## ruthenium (Ru) (space group P63/mmc), ordered alloy with vanadium at a site fraction x = 1/16 on the ruthenium sublattice, neutral Ru15V supercell, space group P-6m2
DFT-PBEsol results
average lattice constant a (per host unit cell): 2.688 Å
average c-axis length normalized to the host unit cell: 4.250 Å